Simulation summary

r2SCAN run on foordite (SnNb2O6) (remark: without LO-TO splitting) finished: highest phonon wavenumber at q = 0 (without LO–TO splitting) = 895 cm^-1
r2SCAN run on F8 La1 Sr2 in Immm (remark: without LO-TO splitting) finished: highest phonon wavenumber at q = 0 (without LO–TO splitting) = 394 cm^-1